When a P dopant on a Sb site in zinc-blende GaSb (N_defect = 1E+20 cm-3, zero defect charge) is calculated with HSE06 (partly with r²SCAN force constants) + T-matrix and Boltzmann transport (remark: the same calculation in r2SCAN missed its lab check), the average phonon-defect scattering rate at 0.5 THz is 0.031 ns⁻¹, the average phonon-defect scattering rate at 1 THz is 0.58 ns⁻¹, the average phonon-defect scattering rate at 1.5 THz is 7.5 ns⁻¹, the average phonon-defect scattering rate at 2 THz is 40 ns⁻¹ and the average phonon-defect scattering rate at 3 THz is 55 ns⁻¹.

When the gas-phase protolysis Rh(Me-amd)(CO)2 + CH3OH → Rh(CH3O)(CO)2 + HMe-amd (HMe-amd: N,N'-dimethylacetamidine, Me-amd: N,N'-dimethylacetamidinate) is calculated with PW6B95-D3(BJ)//ωB97X-D3(BJ) (remark: the same calculation in ωB97M-V missed its lab check on transition metals' reaction enthalpies), the enthalpy change from reactants to products at 298 K is 120.9 kJ/mol.

We ran r²SCAN+rVV10 on rescaled r²SCAN geometries on an O interstitial in TiB₂ (space group P6/mmm, No. 191) (lowest-energy site, O coordinated by 1 B, O from H₂O with H₂ released) (remark: not checked against measurements) and found that its energy of solution ΔE_sol (ZPE not included) is 4.82 eV and its energy of solution corrected for zero-point vibrations using r2SCAN frequencies is 4.65 eV.

We ran r²SCAN+rVV10 on 1-hexene adsorbed on methylated amorphous SiO2 (a model of SiOCH), with 2.8 Si-CH3 and 1.4 OH per nm² (1.45 nm² cell) (remark: not checked against measurements; one patch of a glass that a learned potential made; the slab may have a lower form) and found that its E_ads of the molecule (negative = bound) is -0.67 eV.

When Al(CH3CH(CH2)CH3)3 adsorbed on Al-terminated Al3Ti(110) is calculated with detailed balance with unit sticking on rev-vdW-DF2 (remark: this method missed its lab check on binding energies), the log10(kd/s⁻¹) for desorption at 200 °C is 8.0, the log10(kd/s⁻¹) for desorption at 300 °C is 9.9 and the log10(kd/s⁻¹) for desorption at 400 °C is 11.2.

When the reaction Hf* + 4 F* + CO(g) → Hf vacancy + HfF4(CO)(g) at a top Hf atom (originally bonded to already come out onto the surface, 6.3 Å from its site, and has 6 F) on F-terminated m-HfO₂(-111) (18.3 F nm⁻²) (rebuilt surface geometry, in-plane cell area 1.31 nm²) is calculated with r²SCAN+rVV10 (remark: not checked against measurements; the surface has many rebuilt forms, and lower ones may exist; the surface is metastable, as it has a lower form), the net reaction energy per atom removed is 2.49 eV.

We ran HSE06 on r²SCAN geometries on a Zn atom (bonded to 4 O at 1.96 to 2.05 Å) in amorphous In-Ga-Zn oxide (In:Ga:Zn = 1:1:4) (defect-free, quenched sample 3) (remark: such values missed their lab check; a learned potential made the glass) and found that its QCC C_Q for Zn-67 is 20.0 MHz.

When silicon substituted for zirconium in a stack of orthorhombic Hf₀.₅Zr₀.₅O₂ sandwiched between TiN(111) electrodes with 5.6 extra oxygen atoms per square nanometer (interface 2, orthorhombic Hf₀.₅Zr₀.₅O₂ side, 3.2 Å from the electrode's outermost atomic plane, site with 6 bonds to O, sheet density 6.3×10¹³ cm⁻²) is calculated with LAK (remark: one site in one model; the oxide holds a little charge at the Fermi level; only its sign was checked against measurements), the shift in electron barrier height (positive if the EWF increases) is -0.01 eV.

We ran ωB97M-V//r²SCAN+rVV10 on TiF4 adsorbed on bare Ge(100), with buckled dimers (p(2×2)) (coverage 0.78 per nm², intact) (remark: the same calculation in r2SCAN+rVV10 missed its lab check) and found that its electronic adsorption energy ΔE_ads, exothermic negative is -0.60 eV.

When HNMe2 adsorbed on GaN(0001), with NH2 on three in four of the top Ga atoms and NH3 on the rest (non-dissociative adsorption, θ = 0.95 nm⁻²) is calculated with rev-vdW-DF2//r²SCAN+rVV10 (remark: not checked against measurements; the slab has an unscreened polarization field), the electronic adsorption energy ΔE_ads, exothermic negative is -0.43 eV.

We ran LAK on r²SCAN geometries on an O atom (bonded to 2 Ga and 1 Zn; 3.77 Å from the defect) at interstitial H (charge -1; as a hydroxyl; nearest metals Ga at 2.3 Å, Zn at 2.4 Å, Zn at 2.7 Å, Zn at 2.8 Å and In at 3.0 Å) in amorphous oxide with a metal composition of In:Ga:Zn = 1:3:6 (remark: such values missed their lab check; a learned potential made the glass; metals trap two of the electrons, and in HSE06 such forms are almost never as stable as charge +1) and found that its ¹⁷O quadrupole coupling C_Q (eQV_zz/h) is 4.87 MHz.

We ran PBE0-D3(BJ) on gaseous NiMe2(tmeda) (tmeda: tetramethylethylenediamine) and found that its Ni-C internuclear separation (center-ligand) is 1.904 Å, its Ni-N internuclear separation (center-ligand) is 2.069 Å, its intrinsic atomic orbital charge on the central Ni is 0.62 e and its net atomic charge of the central nickel atom by Bader partitioning is 0.58 e.

When the gas-phase dissociative electron attachment e⁻ + BH2(NHtBu) → BH(NHtBu)⁻ + H is calculated with ωB97M-V//ωB97X-D3(BJ) (remark: not checked against measurements), the Eth (thermochemical, 0 K) is 4.55 eV.

When a Zn atom (bonded to 3 O; to 4 O without the defect; 1.73 Å from the defect) at an O vacancy (charge 0; the missing O was bonded to 1 In and 3 Zn; nearest metals In at 1.7 Å, Zn at 1.7 Å, Zn at 1.7 Å, Zn at 2.6 Å and Zn at 3.3 Å) in amorphous In-Zn oxide (In:Zn = 1:1) is calculated with r²SCAN (remark: not checked against measurements; a learned potential made the glass; with the core hole its sign may differ), the Zn 1s binding energy shift without final-state effects, relative to the Zn average in the defect-free film is 0.97 eV and the initial-state Zn 1s core-level binding energy shift relative to the same atom in the defect-free structure is 1.08 eV.

We ran RPBE//r²SCAN+rVV10 on the reaction NiCp2 → Ni(C5H5)* + C5H5* (NiCp2 = bis(cyclopentadienyl)nickel) on bare (0001) face of ruthenium (1.01 nm² surface unit cell) (remark: r2SCAN+rVV10 missed its lab check on barriers; a higher saddle may lie on the way; crowded by its periodic images) and found that its energy of the transition state with respect to the separated reactants is -0.66 eV.

When aq. HO₂⁻ oxidation of SiH(SiH₃)₂-SiH₃ (Si-Si bond, Si cluster model) (with 3 extra water molecules treated explicitly, 1 mol L⁻¹ etchant, oxidation via a multistep mechanism) is calculated with ωB97M-V/SMD//B3LYP-D4 (remark: this method missed its lab check), the Gibbs free energy of association of the separated reactants into the reactant complex at 25 °C is 22.5 kJ/mol, the relative Gibbs energy of TS1 (Si-O formation, 25 °C, separated reactants taken as zero) is 30.5 kJ/mol, the free energy of the intermediate before bond cleavage with respect to the isolated reactants at 25 °C is 13.5 kJ/mol, the second transition-state free energy at 25 °C for silicon–oxygen bond formation with hydrogen transfer and cleavage of the Si–Si and O–O bonds, referenced to infinitely separated reactants is 40.6 kJ/mol and the relative free energy of the product complex (PC) at 25 °C, with the sum of the isolated reactants set to zero is -481.1 kJ/mol.

When diffusion of the Al self-interstitial along the Σ3 (112)[1-10] symmetric tilt grain boundary in CsCl-type RhAl is calculated with GGA-PBEsol (remark: not checked against measurements), the barrier height for diffusive migration along [1-10] is 0.54 eV.

We ran PBE0-D3(BJ)//ωB97X-D3(BJ) on the pre-reaction complex of the gas-phase protolysis Rh(CH₂CHCH₂)₃ + HCOOH → Rh(CH₂CHCH₂)₂(HCOO) + CH₃CHCH₂ (multiplicity: singlet) (remark: not checked against measurements) and found that its H(298 K) − ΣH(free reactants, 298 K) is -30.6 kJ/mol.

When an Al atom (bonded to 2 C and Cl) of gaseous chlorodimethylaluminium (AlMe2Cl) (free molecule) is calculated with PBEsol ΔSCF on r²SCAN+rVV10 geometries (remark: its lab check passed, but lacked some of these elements), the Al 2p3/2 XPS peak shift in binding energy, referenced to Al with 3 bonded Cl neighbours in AlCl₃ vapour is -2.04 eV.

When an ordered monolayer of the sulfonic acid C12H26O3S (R-SO3H → RSO3* + ½ H2, R = dodecyl) on bare TiN(100) (4.48 molecules per nm², 2 per cell) is calculated with optB88-vdW on rev-vdW-DF2 geometries (remark: not checked against measurements), the grafting energy per molecule from the vapour onto the ungrafted surface (favourable when negative) is -4.19 eV.

When an O atom (of a hydroxyl; neighbours Ga at 1.86 Å (which has 4 O), In at 2.13 Å (5 O); H at 0.973 Å; 0.97 Å from the defect) at interstitial H (charge +1; as a hydroxyl; nearest metals Ga at 2.3 Å, Zn at 2.7 Å, In at 2.7 Å, Ga at 2.9 Å and In at 2.9 Å) in amorphous oxide with a metal composition of In:Ga:Zn = 1:3:2 is calculated with r²SCAN with half a core hole (remark: such values missed their lab check; a learned potential made the glass), the O K-edge XANES onset shift (same atom, with defect minus without) is 2.50 eV and the ΔE_centroid (O K-edge XAS, relative to the same atom without the defect) is 1.73 eV.

When antipolar orthorhombic (Pbca) HfO2 with Sc on 6.25% of the cation sites and Ta on 6.25% of the cation sites (stress-free, one quasi-random Hf28Sc2Ta2O64 cell) is calculated with LDA (remark: not checked against measurements), the energy difference from the polar Pca2_1 phase, E − E(Pca2_1) is -17.3 meV per formula unit.

When an O atom (bonded to 3 In at 2.05 to 2.13 Å) in a-InGaO (In:Ga = 3:1) (no defects, quench #2) is calculated with r²SCAN (remark: such values missed their lab check; a learned potential made the glass), the ¹⁷O quadrupole coupling C_Q (eQV_zz/h) is 2.26 MHz and the electric field gradient asymmetry parameter is 0.32.

We ran optB88-vdW//r²SCAN+rVV10 on the reaction N-H* + SiHCl3 → N-SiHCl2* + HCl on NH₂/OH/NH-terminated amorphous Si₂N₂O (1.7, 3.4 and 3.4 groups/nm², respectively) (1.18 nm² surface unit cell) (remark: not checked against measurements; its edge-sharing tetrahedra may be unusually reactive; one patch of a glass that a learned potential made; the product isn't quite the equation's; the slab has a lower form) and found that its reaction energy including product desorption, relative to the separated reactants is -0.09 eV.

We ran ωB97M-V//ωB97X-D3(BJ) on the gas-phase dissociation GeI4⁻ → GeI3⁻ + I (remark: not checked against measurements) and found that its 0 K dissociation energy is 1.05 eV.

When gas-phase SbH₂⁺ production via e⁻ + SbH₂(SH) → SbH₂⁺ + SH + 2e⁻ is calculated with r²SCAN-D4//ωB97X-D3(BJ) (remark: not checked against measurements), the Eth (thermochemical, 0 K) is 11.32 eV.

When the V_Al–O complex in Ru₂Al₃ (space group I4/mmm, No. 139) (the lowest of the inequivalent Al sites, O next to 4 Al and 1 Ru, one Ru atom moved from its own site to a site of Al, including the vacancy's formation, O taken from H2O with release of H2, removed Al referred to the pure element) is calculated with RPBE on rescaled r²SCAN geometries (remark: not checked against measurements), the energy of solution ΔE_sol (ZPE not included) is 3.42 eV and the energy of solution corrected for zero-point vibrations using r2SCAN frequencies is 3.20 eV.

We ran r²SCAN on an O atom (bonded to 1 In, 1 Ga and 1 Zn; 3.30 Å from the defect) at an O vacancy holding one H (charge -1; as H on metal; the missing O was bonded to 3 In; nearest metals In at 2.0 Å, In at 2.2 Å, In at 2.3 Å, Ga at 3.2 Å and Zn at 3.6 Å) in a-InGaZnO₄ (low density, 4.75 g/cc) (remark: such values missed their lab check; a learned potential made the glass; it may ionize in a larger cell; metals trap two of the electrons, and in HSE06 such forms are almost never as stable as charge +1) and found that its ¹⁷O quadrupole coupling C_Q (eQV_zz/h) is 3.94 MHz and its electric field gradient asymmetry parameter is 0.73.

We ran LC-ωPBE-D3(BJ)/SMD//B3LYP-D4 on the reaction of H₃O⁺(aq) with the low-k SiOCH model cluster SiF₃-CH₃ that hydrolyzes the Si–C bond (microsolvated by 2 extra waters, 1 mol/L etchant, associative route) (remark: this method missed its lab check; in ωB97M-V/SMD it lies below a neighboring minimum, so is no barrier from that side; probably too high, as the hydronium must stay beside the bond) and found that its relative Gibbs energy of TS1 (Si-O formation, 25 °C, separated reactants taken as zero) is 65.9 kJ/mol.

We ran optB88-vdW//rev-vdW-DF2 on NH/CoSi₂(110), Co/Si-terminated surface (1.21 nm² surface supercell) (remark: not checked against measurements; the surface itself rearranges; the thin slab's top layer has slid) and found that its average formation energy per adsorbed species at 15.7 per square nanometre, relative to NH₃ and H₂ in the gas phase is -0.18 eV.

When a free pair of neutral phosphorus and osmium atoms (zero of energy at infinitely separated atoms, lowest electronic state obtained) is calculated with scalar-relativistic PBE0 (remark: not checked against measurements; lacks spin-orbit coupling, which matters here), the pair potential V(r) at r = 0.9 Å is 194.9 eV, the pair potential V(r) at r = 1 Å is 120.1 eV, the pair potential V(r) at r = 1.1 Å is 73.80 eV, the pair potential V(r) at r = 1.2 Å is 45.17 eV, the pair potential V(r) at r = 1.3 Å is 27.01 eV and the pair potential V(r) at r = 1.4 Å is 14.83 eV.

When a free-standing (001) film of 12 cation layers cut from polar orthorhombic (Pca21) ZrO2 (polar axis c, bare, faces named by its polarization as cut) is calculated with r²SCAN+rVV10 (remark: not checked against measurements; the film left that phase as it relaxed, and what it became depends on the search), the interlayer separation Δz between cation planes 1 and 2 (plane 1 at the positive polar surface) is 2.276 Å, the interlayer separation Δz between cation planes 2 and 3 (plane 1 at the positive polar surface) is 2.851 Å, the interlayer separation Δz between cation planes 3 and 4 (plane 1 at the positive polar surface) is 2.319 Å, the interlayer separation Δz between cation planes 4 and 5 (plane 1 at the positive polar surface) is 2.845 Å, the interlayer separation Δz between cation planes 5 and 6 (plane 1 at the positive polar surface) is 2.326 Å and the interlayer separation Δz between cation planes 6 and 7 (plane 1 at the positive polar surface) is 2.845 Å.